Computed values

| Crystal | Theory | Remark | Reaction energy (each species adsorbed separately) [eV] |
|---|---|---|---|
| decomposition of surface-bound CH₃C(O)₂CHC(CH)O to surface-bound CH₃C(O)₂CC(CH)O and hydrogen adatom on Ru(10-15) | r²SCAN+rVV10//rev-vdW-DF2 | not checked against measurements | -0.36 |
| the reaction CH3C(O)CHC(CH2)O* + O* → CH2C(O)CHC(CH2)O* + OH* on Mo(111) | rev-vdW-DF2 | not checked against measurements | 0.25 |